First-principles data

Within r²SCAN, a dilute Ta solute on W's site in W2N [P63/mmc] (remark: with a chemical potential of 0.0 eV for the replaced atom) is found to have an E_sol relative to the pure solute element of -0.86 eV.